DFT results

With r²SCAN, we obtain for an O atom (bonded to 1 Ga and 2 Zn at 1.84 to 2.09 Å) in reduced-density amorphous InGaZnO4 (ρ = 5.24 g cm⁻³) (non-defective cell, melt-quench realization 1) (remark: such values missed their lab check; a learned potential made the glass) a quadrupole coupling C_Q of ¹⁷O of 3.87 MHz and a field-gradient asymmetry η of 0.17.